Relaxed structures from a DFT study of C on In's site at the P core of the 90° Shockley partial in InP (F-43m)

They can include metastable forms and reference structures, such as a clean host or a free molecule. Learned potentials proposed many of the starting structures, and made any amorphous part.

The defect in the dipole's cell (CIn287P288, charge -2, net moment 1 μB), relaxed in r2SCAN:
576
Lattice="20.4103 -20.5032 0.021 22.9027 20.5032 -0.0398 0 0 16.707" pbc="T T T"
P 11.421 -10.653 0.023
In 21.105 -9.817 0.004
P 21.168 -7.256 0.005
P 28.319 -7.267 0.004
In 8.948 -6.363 0.018
In 23.583 -6.388 0.001
In 30.727 -6.438 0.006
P 30.813 -3.879 0.008
P 8.844 -3.808 0.018
P 16.507 -3.841 -0.003
In 3.938 -2.978 0.006
In 18.961 -2.989 0.006
P 19.371 -0.453 0.003
In 1.086 0.426 0
In 8.175 0.403 0.039
In 21.779 0.438 -0.001
P 36.869 2.94 -0.017
P 22.078 2.989 0.003
P 29.39 3.004 -0.004
P 15.001 3.097 -0.012
In 17.378 3.892 0.006
In 24.5 3.862 0.01
P 17.441 6.434 0.01
P 24.601 6.422 0.005
P 31.88 6.39 0.043
In 19.83 7.281 0.002
In 27.023 7.27 0.015
In 34.307 7.263 -0.006
P 12.641 9.779 -0.014
P 19.834 9.831 0
P 27.049 9.835 -0.001
In 15.026 10.639 -0.002
In 22.227 10.697 -0.009
In 29.469 10.691 0.011
P 14.974 13.185 0.017
P 22.166 13.255 -0.024
P 29.434 13.255 -0.014
In 24.569 14.108 -0.025
P 3.513 -0.44 0.067
In 31.865 3.809 0.124
In 14.541 0.586 0.205
P 33.954 -0.603 0.768
In 12.051 0.591 1.466
P 35.991 -0.629 1.696
P 12.763 -3.717 1.932
In 12.679 -6.295 2.033
In 36.458 -3.156 2.036
In 25.409 0.433 2.035
In 40.81 0.439 2.027
P 11.421 3.034 2.016
In 6.747 3.895 2.034
In 9.063 7.28 2.031
P 20.75 16.651 2.007
In 23.152 17.508 2.028
P 22.81 20.059 2.04
P 17.608 -17.51 2.085
In 20.017 -16.652 2.094
P 19.91 -14.095 2.094
P 27.079 -14.063 2.069
In 15.028 -13.264 2.097
In 22.316 -13.239 2.093
P 15.044 -10.681 2.094
P 22.295 -10.682 2.092
P 29.447 -10.684 2.079
In 31.856 -9.892 2.087
In 10.216 -9.758 2.119
In 17.473 -9.821 2.096
In 24.696 -9.813 2.092
P 31.841 -7.361 2.094
P 17.538 -7.254 2.102
P 24.745 -7.26 2.091
P 10.234 -7.17 2.104
In 19.971 -6.402 2.095
In 27.151 -6.406 2.089
P 27.291 -3.853 2.086
P 5.2 -3.812 2.108
P 20.151 -3.844 2.098
In 22.594 -2.973 2.075
In 29.7 -3.009 2.109
In 7.629 -2.914 2.144
In 15.3 -2.933 2.066
P 30.077 -0.467 2.05
P 15.908 -0.445 2.123
P 22.96 -0.427 2.08
In 4.765 0.429 2.132
In 18.284 0.417 2.119
P 4.383 2.976 2.072
P 18.512 2.974 2.091
P 25.718 2.989 2.085
In 35.523 3.719 2.07
In 28.176 3.828 2.112
In 13.785 3.936 2.05
In 20.906 3.85 2.097
P 35.51 6.324 2.066
P 21.006 6.409 2.091
P 28.242 6.403 2.1
P 13.838 6.468 2.083
In 30.678 7.246 2.144
In 16.238 7.273 2.088
In 23.408 7.279 2.095
P 16.227 9.82 2.093
P 23.43 9.842 2.083
P 30.705 9.832 2.101
In 18.615 10.677 2.077
In 25.841 10.703 2.086
P 18.549 13.231 2.059
P 25.797 13.266 2.069
In 20.935 14.098 2.056
In 28.215 14.131 2.077
In 34.219 -6.512 2.158
P 34.102 -3.988 2.156
P 33.037 2.88 2.232
P 7.221 -0.377 2.256
In 32.46 0.359 2.609
P 12.315 -0.421 3.858
P 39.53 -0.437 4.047
In 37.03 0.409 3.969
In 11.646 -2.886 4.09
In 1.105 0.429 4.148
P 14.923 2.965 4.122
P 36.825 2.962 4.146
P 7.869 3.102 4.143
In 39.261 3.825 4.128
In 10.262 3.936 4.114
P 10.254 6.476 4.121
P 22.147 13.245 4.146
In 24.55 14.101 4.149
P 24.38 16.655 4.129
In 19.575 17.522 4.111
P 21.215 -17.52 4.18
In 23.616 -16.661 4.184
P 16.27 -14.111 4.18
P 23.504 -14.106 4.181
In 18.689 -13.251 4.18
In 25.9 -13.247 4.175
P 11.424 -10.68 4.196
P 18.682 -10.689 4.18
P 25.861 -10.696 4.178
In 28.259 -9.86 4.173
In 13.837 -9.768 4.174
In 21.098 -9.83 4.18
P 21.161 -7.272 4.181
P 28.263 -7.322 4.182
P 13.872 -7.181 4.153
In 30.67 -6.547 4.186
In 16.328 -6.367 4.186
In 23.572 -6.399 4.18
In 9.027 -6.234 4.194
P 30.7 -4.032 4.193
P 37.636 -3.896 4.171
P 16.464 -3.805 4.195
P 23.734 -3.846 4.18
P 9.059 -3.627 4.199
In 3.892 -2.991 4.178
In 18.947 -2.976 4.187
In 26.148 -2.981 4.182
P 3.513 -0.446 4.174
P 19.368 -0.44 4.245
P 26.486 -0.436 4.168
In 14.713 0.394 4.198
In 21.8 0.426 4.195
In 28.908 0.391 4.151
P 29.363 2.944 4.215
P 22.095 2.981 4.178
In 17.312 3.827 4.164
In 24.519 3.846 4.178
P 31.882 6.337 4.245
P 17.406 6.387 4.17
P 24.618 6.416 4.175
In 34.306 7.229 4.165
In 12.651 7.287 4.169
In 19.798 7.256 4.171
In 27.037 7.284 4.183
P 12.635 9.822 4.171
P 19.812 9.815 4.163
P 27.075 9.857 4.169
In 15.036 10.636 4.191
In 22.208 10.685 4.164
In 29.499 10.736 4.18
P 14.996 13.175 4.223
P 29.503 13.32 4.158
In 17.363 14.056 4.163
In 31.86 3.739 4.335
In 33.029 -3.089 4.368
In 8.349 0.584 4.383
P 32.354 -0.666 4.997
In 10.836 0.583 5.653
P 30.226 -0.555 6.111
In 40.78 0.423 6.142
P 36.15 -0.51 6.155
P 11.427 3.03 6.177
In 13.819 3.848 6.224
P 13.833 6.402 6.236
In 9.064 7.275 6.222
P 23.424 9.83 6.248
P 18.569 13.208 6.244
P 25.786 13.25 6.234
In 20.944 14.102 6.235
In 28.202 14.109 6.236
P 20.761 16.659 6.225
In 23.16 17.52 6.225
P 22.819 20.074 6.192
P 17.582 -17.522 6.261
In 19.999 -16.666 6.265
P 19.898 -14.106 6.271
P 27.079 -14.069 6.276
In 15.061 -13.231 6.269
In 22.307 -13.25 6.27
P 15.056 -10.659 6.258
P 22.285 -10.691 6.271
P 29.45 -10.685 6.262
In 31.853 -9.872 6.285
In 10.216 -9.767 6.281
In 17.484 -9.817 6.267
In 24.686 -9.82 6.263
P 17.547 -7.256 6.261
P 24.731 -7.268 6.273
P 31.842 -7.339 6.291
P 10.232 -7.177 6.278
In 34.226 -6.504 6.343
In 19.977 -6.405 6.27
In 27.138 -6.425 6.275
In 12.676 -6.301 6.264
P 20.155 -3.851 6.272
P 27.252 -3.877 6.289
P 5.178 -3.841 6.252
P 12.749 -3.717 6.271
In 36.459 -3.067 6.284
In 22.596 -2.984 6.289
In 29.643 -3.033 6.26
In 7.596 -2.922 6.26
In 15.265 -2.92 6.302
P 6.977 -0.434 6.315
P 22.962 -0.44 6.28
In 4.607 0.422 6.295
In 18.121 0.424 6.314
In 25.38 0.439 6.284
P 4.373 2.981 6.257
P 18.486 2.97 6.255
P 25.703 2.993 6.277
In 20.894 3.836 6.256
In 28.151 3.844 6.285
In 35.609 3.817 6.287
In 6.748 3.885 6.258
P 20.998 6.4 6.255
P 28.234 6.414 6.276
P 35.549 6.39 6.257
In 16.227 7.241 6.259
In 23.402 7.267 6.256
In 30.67 7.252 6.311
P 16.233 9.788 6.268
P 30.701 9.835 6.271
In 18.619 10.656 6.255
In 25.835 10.689 6.252
P 15.659 -0.382 6.42
P 33.203 2.901 6.443
P 34.141 -3.974 6.509
In 33.828 0.392 6.781
P 10.564 -0.441 8.03
In 29.063 0.408 8.246
In 37.342 0.391 8.197
In 25.892 -13.201 8.348
In 28.282 -9.816 8.347
P 13.901 -7.229 8.329
P 16.503 -3.845 8.35
In 11.268 -2.907 8.259
P 39.731 -0.459 8.29
In 21.77 0.438 8.343
P 7.925 2.977 8.324
P 15 3.094 8.336
In 39.27 3.847 8.326
In 10.287 3.886 8.277
In 17.378 3.888 8.348
P 10.25 6.431 8.302
P 17.441 6.43 8.345
In 12.653 7.236 8.323
In 34.297 7.245 8.347
In 19.83 7.278 8.346
P 12.644 9.773 8.331
P 19.834 9.829 8.342
P 27.046 9.835 8.346
In 22.227 10.695 8.337
P 22.166 13.253 8.322
P 29.432 13.253 8.332
In 17.372 14.028 8.337
In 24.569 14.108 8.325
P 24.429 16.664 8.3
In 19.547 17.481 8.341
P 21.208 -17.521 8.354
In 23.605 -16.659 8.36
P 16.276 -14.092 8.363
P 23.508 -14.099 8.358
In 18.696 -13.239 8.362
P 11.416 -10.667 8.375
P 18.684 -10.676 8.361
P 25.877 -10.654 8.352
In 13.843 -9.802 8.353
In 21.101 -9.82 8.361
P 21.161 -7.261 8.365
P 28.317 -7.269 8.361
In 8.946 -6.365 8.366
In 16.346 -6.398 8.353
In 23.576 -6.392 8.367
In 30.722 -6.435 8.383
P 30.79 -3.879 8.382
P 37.583 -3.933 8.412
P 8.843 -3.81 8.364
P 23.777 -3.838 8.389
In 3.94 -2.978 8.351
In 18.957 -2.992 8.358
In 26.216 -2.969 8.42
P 19.364 -0.455 8.351
P 3.515 -0.44 8.418
P 26.574 -0.429 8.353
In 1.088 0.425 8.35
In 8.174 0.402 8.388
P 36.863 2.931 8.362
P 22.075 2.988 8.352
P 29.376 2.97 8.365
In 24.499 3.859 8.357
P 31.882 6.339 8.398
P 24.598 6.42 8.352
In 27.02 7.269 8.362
In 15.038 10.606 8.363
In 29.468 10.688 8.356
P 15.005 13.145 8.393
In 31.86 3.738 8.492
In 14.542 0.582 8.552
In 33.171 -3.095 8.765
P 33.884 -0.598 9.293
In 12.051 0.586 9.815
P 35.963 -0.647 10.107
P 12.757 -3.717 10.282
P 17.619 -17.504 10.439
In 20.027 -16.646 10.446
P 19.916 -14.09 10.446
P 27.075 -14.068 10.422
In 22.322 -13.235 10.446
P 15.042 -10.681 10.448
P 22.303 -10.677 10.445
P 29.442 -10.699 10.429
In 31.852 -9.926 10.438
In 24.705 -9.808 10.448
P 31.844 -7.403 10.443
P 24.76 -7.253 10.449
In 12.676 -6.296 10.383
In 15.292 -2.933 10.415
P 30.068 -0.463 10.419
P 22.905 -0.424 10.448
In 40.838 0.447 10.394
In 25.337 0.45 10.404
P 4.381 2.974 10.423
P 11.42 3.028 10.367
P 18.508 2.975 10.439
P 25.702 2.999 10.445
In 35.514 3.725 10.443
In 20.903 3.849 10.446
In 6.746 3.89 10.386
In 13.784 3.928 10.401
P 35.506 6.329 10.424
P 21.003 6.408 10.439
P 13.838 6.458 10.432
In 16.247 7.239 10.437
In 9.058 7.269 10.384
In 23.405 7.279 10.442
P 16.247 9.778 10.442
P 23.43 9.841 10.43
P 30.702 9.832 10.445
In 18.629 10.653 10.435
In 25.84 10.703 10.434
P 18.577 13.202 10.427
P 25.8 13.266 10.418
In 20.955 14.081 10.419
In 28.218 14.131 10.425
P 20.818 16.636 10.394
In 23.201 17.511 10.391
P 22.833 20.058 10.4
In 15.026 -13.263 10.453
In 10.213 -9.757 10.466
In 17.471 -9.822 10.451
P 17.532 -7.255 10.457
P 10.231 -7.169 10.454
In 34.232 -6.602 10.538
In 19.963 -6.403 10.453
In 27.167 -6.401 10.455
P 27.421 -3.854 10.506
P 5.205 -3.812 10.453
P 20.128 -3.845 10.462
In 22.563 -2.972 10.452
In 7.634 -2.916 10.492
P 15.905 -0.445 10.475
In 4.769 0.428 10.483
In 18.28 0.419 10.468
In 28.164 3.836 10.458
P 28.236 6.41 10.451
In 30.675 7.246 10.479
In 36.353 -3.17 10.552
In 29.875 -3.017 10.575
P 7.224 -0.378 10.606
P 33.038 2.851 10.623
P 33.983 -4.12 11.026
In 32.372 0.355 11.193
P 12.314 -0.421 12.211
In 37.052 0.434 12.321
In 11.645 -2.886 12.443
P 39.546 -0.433 12.4
In 28.83 0.429 12.441
P 21.224 -17.515 12.533
In 23.623 -16.655 12.537
P 16.28 -14.095 12.533
P 23.512 -14.099 12.534
In 18.7 -13.242 12.533
In 25.907 -13.237 12.528
P 11.422 -10.663 12.548
P 18.69 -10.68 12.533
P 25.88 -10.683 12.531
In 13.838 -9.76 12.526
In 21.105 -9.824 12.533
In 28.283 -9.842 12.524
P 21.166 -7.266 12.533
P 28.314 -7.299 12.53
P 13.868 -7.175 12.506
In 30.726 -6.496 12.528
In 16.323 -6.364 12.54
In 23.577 -6.394 12.532
In 9.027 -6.232 12.546
P 37.704 -3.928 12.541
P 16.447 -3.802 12.55
P 23.749 -3.841 12.533
In 3.919 -2.992 12.535
In 18.923 -2.969 12.544
In 26.171 -2.991 12.532
P 3.527 -0.448 12.528
P 26.438 -0.434 12.516
In 1.124 0.435 12.504
P 14.922 2.963 12.477
P 22.085 2.991 12.535
P 36.848 2.987 12.499
P 7.866 3.097 12.497
In 17.313 3.818 12.521
In 39.28 3.844 12.48
In 10.26 3.927 12.467
In 24.506 3.863 12.532
P 17.408 6.375 12.531
P 24.612 6.429 12.529
P 10.25 6.465 12.474
In 19.802 7.243 12.528
In 12.65 7.267 12.522
In 27.033 7.293 12.533
In 34.306 7.251 12.515
P 12.639 9.798 12.523
P 19.823 9.799 12.522
P 27.074 9.864 12.521
In 15.056 10.561 12.546
In 22.216 10.674 12.521
In 29.498 10.741 12.526
P 22.165 13.232 12.506
P 29.502 13.324 12.509
In 17.372 14.02 12.521
In 24.563 14.096 12.506
P 24.415 16.651 12.49
In 19.618 17.531 12.464
P 31.279 -3.999 12.551
C 33.094 -3.883 12.587
P 9.059 -3.626 12.552
P 19.346 -0.434 12.606
In 14.713 0.392 12.552
In 21.771 0.439 12.563
P 29.36 2.963 12.563
P 31.875 6.377 12.592
P 15.031 13.081 12.578
In 8.349 0.58 12.738
In 31.857 3.792 12.678
P 32.201 -0.767 13.6
In 10.835 0.58 14.008
P 33.938 -4.028 14.182
P 30.148 -0.553 14.393
P 36.067 -0.471 14.447
In 29.834 -3.089 14.52
In 36.292 -3.039 14.46
In 40.799 0.432 14.488
P 11.425 3.027 14.532
P 22.834 20.075 14.542
P 17.595 -17.514 14.611
In 20.01 -16.659 14.619
P 19.905 -14.099 14.624
P 27.075 -14.073 14.63
In 15.077 -13.207 14.621
In 22.314 -13.245 14.623
P 22.294 -10.685 14.623
P 29.444 -10.697 14.616
P 15.064 -10.64 14.61
In 31.849 -9.902 14.636
In 10.217 -9.757 14.636
In 17.492 -9.806 14.619
In 24.696 -9.818 14.614
P 31.833 -7.377 14.635
P 24.746 -7.264 14.619
P 10.231 -7.169 14.633
P 17.55 -7.247 14.613
In 34.205 -6.527 14.628
In 19.979 -6.399 14.62
In 27.155 -6.432 14.613
In 12.675 -6.296 14.62
P 27.388 -3.892 14.569
P 5.185 -3.842 14.617
P 20.145 -3.845 14.617
P 12.745 -3.713 14.628
In 22.581 -2.976 14.623
In 7.601 -2.922 14.62
P 22.956 -0.432 14.635
In 25.369 0.46 14.633
P 4.372 2.98 14.613
P 18.484 2.972 14.619
P 25.696 3.01 14.628
In 13.818 3.844 14.581
In 20.891 3.839 14.619
In 6.747 3.882 14.613
In 28.142 3.861 14.626
In 35.641 3.873 14.628
P 13.832 6.398 14.596
P 20.997 6.401 14.618
P 28.231 6.428 14.628
P 35.564 6.435 14.605
In 16.23 7.224 14.625
In 9.06 7.266 14.575
In 23.402 7.269 14.617
P 16.243 9.766 14.643
P 23.427 9.831 14.611
P 30.698 9.857 14.624
In 18.627 10.64 14.611
In 25.838 10.689 14.61
P 18.582 13.189 14.602
P 25.792 13.25 14.595
In 20.953 14.092 14.587
In 28.208 14.108 14.593
P 20.804 16.651 14.561
In 23.191 17.523 14.576
In 15.259 -2.917 14.661
P 6.979 -0.435 14.673
In 4.61 0.422 14.653
In 18.114 0.428 14.68
In 30.662 7.28 14.661
P 15.653 -0.38 14.779
P 33.218 3.027 14.782
In 33.767 0.53 15.087
P 10.565 -0.439 16.388
In 37.326 0.396 16.478
P 37.54 -3.918 16.569
In 33.209 -3.043 16.608
In 39.925 -3.017 16.629
In 11.269 -2.905 16.619
P 39.716 -0.453 16.612
In 29.117 0.453 16.598
In 10.288 3.889 16.632
P 21.208 -17.521 16.711
In 23.605 -16.658 16.717
P 16.281 -14.087 16.713
P 23.508 -14.099 16.713
In 18.701 -13.235 16.715
In 25.893 -13.2 16.703
P 18.688 -10.671 16.713
P 25.878 -10.653 16.707
In 13.849 -9.793 16.707
In 28.283 -9.816 16.702
P 13.905 -7.222 16.684
In 16.35 -6.394 16.707
P 23.791 -3.832 16.693
In 26.236 -2.973 16.658
P 26.639 -0.425 16.653
P 7.926 2.978 16.679
In 39.275 3.852 16.673
P 10.25 6.434 16.657
In 12.653 7.242 16.681
In 17.35 14.042 16.66
P 24.426 16.664 16.666
